Simulation summary

Compound & Space group & System & Method & Remark & Result \\
\hline
NaCN₄H₃O & Pmma & sheet, 2-layer slab & MS1 & doubtful & m_e* 4.27 m0 \\
NbIr5Ga4 & P4/mmm & (110) surface, 6.2 Å film & HSE & doubtful & N(E) within ~0.2 eV of E_F 0.549 states/eV per atom \\
Rh3Sn & P63/mmc & neutral Rh-on-Sn antisite, 24-atom cell & HSE & - & N(E) within ~0.4 eV of E_F 0.663 states/eV per atom \\
Zn₄Sc₂YMg & R-3m & lanthanum-for-yttrium substitution, 25% La substitution & HSE12 & - & N(E) within ~0.4 eV of E_F 0.461 states/eV per atom \\
Bi₂NiCs₂ & Cmcm & - & SCAN0 & - & theoretical band gap 1.7 eV \\
zinc-blende ZnSe & F-43m & iron-for-zinc substitution, substituted fraction x = 1/27 & DD-r2SCANH & - & theoretical highest occupied to lowest unoccupied eigenvalue gap 2.770 eV; M_tot per cell 4 μB; largest on-site spin moment 3.527 μB \\
(1 0 1) MgCa₄Sr surface & P4/mmm & d_slab = 11.6 Å & r2SCAN+SOC & - & work function φ 2.8 eV \\
In3Ga5P8 & Amm2 & neutral P vacancy (site 2 of 5), 32-atom cell & AM05 & doubtful: the moment doesn't fit the electron count, so bands are partly filled on this k-mesh & theoretical largest energy gap near the Fermi level 0.440 eV; theoretical highest occupied to lowest unoccupied eigenvalue gap 0.000 eV \\
(11-20) CdTlAsBr₆ surface & P312 & d_slab = 6.9 Å & DFT-LDA & - & conduction band minimum below the vacuum level 4.2 eV \\
MoW₂TaSe₈ & P-6m2 & neutral tungsten vacancy, 36-atom cell, μ_i = μ_i(pure element) & r²SCAN & doubtful: it includes the strain energy of another functional's geometry & formation enthalpy 5.0 eV \\
(11-20) SnHgSe surface & P3m1 & d_slab = 8.3 Å & r²SCAN & - & surface energy γ 0.2 J/m^2 \\
MgY5Sc4 & P4/mmm & (110) surface, 4.9 Å film & r²SCAN & doubtful: it includes the strain energy of another functional's geometry & surface energy γ 1.0 J/m^2 \\
GaPd₆W & P4/mmm & - & r2SCAN-L & - & theoretical band gap 0.0 eV \\
Sr₂CsSbO₅ & Immm & - & GW (G0W0 from r2SCAN) & - & photon energy at which the absorption coefficient reaches 10 μm⁻¹ 5.921 eV; reflectance at 589 nm 8.559 %; refractive index n (λ = 589 nm) 1.827; 589 nm extinction coefficient 0.000; refractive index n (λ = 193 nm) 2.208; 193 nm extinction coefficient 0.436 \\
MgC₂ & P4₂/mnm & ruthenium-for-magnesium substitution, 25% Ru substitution & r2SCAN+SOC & doubtful: the moment doesn't fit the electron count, so bands are partly filled on this k-mesh & M_tot per cell 0.804 μB; largest on-site spin moment 0.777 μB; maximum on-site orbital magnetic moment (absolute value) 0.042 μB \\
ZnPt₃Ba₂Si₄ & P-4m2 & neutral interstitial silicon, supercell of 30 atoms & GAM & - & N(E) within ~0.4 eV of E_F 0.407 states/eV per atom \\
Al₈Fe₄U & C2/m & neutral aluminum vacancy (12-fold site), 26-atom cell, μ_i = μ_i(pure element) & mBEEF & doubtful: it includes the strain energy of another functional's geometry & formation enthalpy 2.3 eV \\
AlInZr₂ & Pmmm & - & SG4 & - & K_0 107 GPa \\
Ir3Cu4Al3 & P2/m & (100) surface, 11.3 Å film & r²SCAN & - & ⟨d_NN⟩ 2.477 Å; film thickness (nucleus to nucleus) 9.574 Å; minimum atomic pair distance r_min 2.427 Å \\
VAgF₆ & P4₂/mcm & neutral vanadium vacancy, supercell of 32 atoms & GGA-PBEsol & doubtful: the moment doesn't fit the electron count, so bands are partly filled on this k-mesh & theoretical largest energy gap near the Fermi level 0.471 eV; theoretical highest occupied to lowest unoccupied eigenvalue gap 0.000 eV \\
Zn2AlNO2 & Cmc21 & (100) surface, 14.2 Å film & r²SCAN & - & conduction band minimum below the vacuum level 3.4 eV \\
SrCa2Zn2 & - & (100) film, about 9 Å thick (on the ordered crystal's own axes), with Ba for the outermost Ca & GGA-PBEsol & - & ⟨d_NN⟩ 2.957 Å; vertical distance between the top and bottom atoms 7.462 Å; first-neighbor distance from a substitutional site to the film's host atoms 3.262 Å \\
Sn₄Ge₅Si₇ & P3m1 & neutral silicon vacancy (site 2 of 7), supercell of 48 atoms & r²SCAN & doubtful: the moment doesn't fit the electron count, so bands are partly filled on this k-mesh & M_tot per cell 0.667 μB; largest on-site spin moment 0.123 μB \\
(1 0 1) PtCr surface & P4/mmm & d_slab = 8.7 Å & GGA-PBEsol & not the ground state; doubtful: the cells may be in different spin or electronic states, so their differences needn't come from the stated change & surface energy γ 2.2 J/m^2 \\